Simulation summary

Formula & Space group & System & Method & Remark & Result \\
\hline
β-Si3N4(0001) with 6.0 OH and 6.0 NH per nm² & - & surface O atom (bonded to Si, and to Zr of the adsorbate; accepting an H bond from N; 0.1 Å above the adsorbate-free surface's top heavy atom) beside reacted Zr(NEtMe)4 (turned into C12H33N4Zr (with H from the slab, on O)), coverage 0.67 per nm² & r2SCAN+rVV10 & the surface is metastable, as it has a lower form; other products may be lower & d(O–Si) 1.60 angstrom; substrate–adsorbate bond distance d(O–Zr) 2.23 angstrom; hydrogen-bond distance to the H of the donor N–H group 1.88 angstrom \\
(2×1)-reconstructed Si(100) surface with each dimer atom capped by a single H & - & etch step (*Si)2(*SiH)SiH + Br(g) → (*Si)2(*SiH)Si• + HBr(g) (Br• taking H), 1.18 nm² supercell & r2SCAN+rVV10 & the saddle may be that of another motion; without the halogen atom's spin-orbit coupling & zero-point energy correction to the TS energy with respect to the isolated reactants -0.07 eV \\
Si-Si bond oxidation in an aqueous medium with ClO⁻ as the oxidant (silicon represented by a SiH$_2$F-SiH$_3$ cluster) & - & stepwise oxidation mechanism, 3 additional explicit waters, etchant concentration 1 mol/L & ωB97M-V/SMD//B3LYP-D4 & this method missed its lab check & G$_{rel}$ of the reactant complex (RC) at 25 °C, with the infinitely separated reactants set to zero 35.1 kJ/mol; ΔG of the adduct intermediate with respect to the separate reactants at 25 °C -8.4 kJ/mol; Gibbs energy of the second transition state relative to the separated reactants (Si-O forms, Si-Si breaks and O-Cl breaks, 25 °C) 25.0 kJ/mol; free energy of the product complex with respect to the isolated reactants at 25 °C -490.7 kJ/mol \\
HfO$_2$ & Pca2$_1$ & ($\mathrm{Si_{Hf}}$ + $\mathrm{V_{O}}$) complex, charge -3, spin 1/2, on the O site with 3 Hf at a mean 2.10 Å, about C1 symmetry, nucleus: Si with 2 O at 1.76 to 1.79 Å and 2 Hf at 2.59 to 2.83 Å, part of the defect and with the most spin & r2SCAN on HSE06 geometries & the electron may be partly the host's own; the isotropic part lacks core polarization & Fermi-contact hyperfine coupling a for silicon-29 -225 MHz; axial component b of the ²⁹Si hyperfine tensor (A∥ = a + 2b) -26.9 MHz \\
Pb on 1L 1T-PtSe$_2$ (one adsorbed atom) & - & - & r2SCAN+rVV10 & may depend on the cell and k-mesh & d$_{TS}$(ad–Se), shortest, lowest-barrier hop 2.80 angstrom; height h at the TS of the most favorable hop, above the top atom of the clean surface 2.12 angstrom; QTAIM (Bader) charge at the saddle point of the lowest-barrier hop 0.63 e; abs(m$_s$) of the adatom from Hirshfeld partitioning, saddle point of the lowest-barrier hop 0.37 μ_B \\
Ti2AlN & P63/mmc & O trapped at a vacancy of Al & RPBE on rescaled r2SCAN geometries & not checked against measurements & log10 of the vacancy concentration per host atom required to trap 50% of the O at 100 °C -11.1; log10 of the vacancy concentration per host atom required to trap 50% of the O at 400 °C -6.6; log10 of the vacancy concentration per host atom required to trap 50% of the O at 800 °C -4.5 \\
Mo$_5$Si$_3$ thermal ALD with alternating MoI$_4$ and SiH$_2$Cl$_2$ pulses, MoI$_4$ first, on Si-terminated Mo$_5$Si$_3$(110) & - & doses: 10 Pa for 2 s then 100 Pa for 10 s, with 5 s purges & a mean-field microkinetic model on RPBE//rev-vdW-DF2 (worse than guessing on published processes) & this model missed its lab check; growth from the precursor alone may be false; some by-products' volatility is assumed; no growth of Mo5Si3; that may be false, as this functional puts deposition too far uphill & net GPC (Mo, 100 °C) 0.00 atoms/nm²; net GPC (Si, 100 °C) 0.00 atoms/nm²; net GPC (Mo, 200 °C) 0.00 atoms/nm²; net GPC (Si, 200 °C) 0.00 atoms/nm²; net GPC (Mo, 300 °C) 0.013 atoms/nm²; net GPC (Si, 300 °C) 0.037 atoms/nm² \\
the aqueous cleavage of the Si-Si bond of SiF3-SiH2CH3 (a cluster model of carbon-doped silicon) by HF2⁻ & - & 3 further explicit waters, etchant at 1 mol/L, associative path & ωB97M-V/C-PCM//B3LYP-D4 & this method missed its lab check & activation free energy from the separated reactants to the first transition state (Si–F bond formation) at 25 °C 22.8 kJ/mol; relative free energy ΔG of the adduct IM1 at 25 °C (separated reactants taken as zero) -8.2 kJ/mol; ΔG‡ of TS2 (Si–F bond making with H transfer, 25 °C) measured from the separated reactants 21.0 kJ/mol; relative Gibbs energy of the adduct INT2 (25 °C, separated reactants as zero) 20.0 kJ/mol; Gibbs energy of the third transition state relative to the separated reactants (Si-Si breaks and 2 H transfers, 25 °C) 80.4 kJ/mol; free energy of the product complex with respect to the isolated reactants at 25 °C -149.4 kJ/mol \\
low-cristobalite SiO$_2$(101) (single-silanol coverage: 4.9 nm⁻²) & - & band of the O-H stretch of weakly hydrogen-bonded OH bonded to Si and Zn (one mode per cell) at the reacting site before the step Zn-O-H* + Hf(NMe2)4 → Zn-O-Hf(NMe2)3* + HNMe2 (earlier: ZnMe2 binds at O-H and loses Me as CH4, then H2O replaces the grafted group's Me with OH, releasing CH4), 1.6 nm² supercell & GGA-PBEsol & such values missed their lab check in r2SCAN+rVV10 & harmonic vibrational frequency 3498 cm^-1 \\
RuCl2(CO)3 adsorbed on the Al-terminated RuAl(100) surface precovered with 14.9 Al atoms/nm² & - & slab cell with a surface area of 1.61 nm² & rev-vdW-DF2 & the surface itself rearranges; it may split as it lands; the layer is metastable & shortest Ru–Al bond length between adsorbate and surface 2.41 angstrom; shortest C–Al bond length between adsorbate and surface 2.02 angstrom; shortest O–Al bond length between adsorbate and surface 1.82 angstrom; shortest Cl–Al bond length between adsorbate and surface 2.21 angstrom; maximum Ru-C bond length within the adsorbate 2.35 angstrom; maximum C-O bond length within the adsorbate 1.51 angstrom \\
zinc-blende GaAs & - & ($\mathrm{N_{As}}$ + $\mathrm{V_{As}}$) complex, spin-polarized, total moment 1 μB at charge state 0 and 0 μB at charge state -1, not the lowest-energy structure but a metastable one at charge state 0 & HSE & one charge is never the lowest (negative U); such values missed their lab check & E$_{rel}$ (q = -1, from the q = 0 geometry) 0.58 eV \\
corundum (Al$_2$O$_3$) & - & ($\mathrm{Zn_{Al}}$ + $\mathrm{V_{Al}}$) complex, charge -1, spin 3/2, about C1 symmetry, nucleus: Al with 6 O at 1.82 to 2.00 Å, 3.71 Å from the atom with the most spin, mean of 2 alike & r2SCAN on HSE06 geometries & the ground state is unsure & ²⁷Al C$_Q$ 3.32 MHz; spin-up minus spin-down electron count in the atom's Voronoi cell -0.005 electrons \\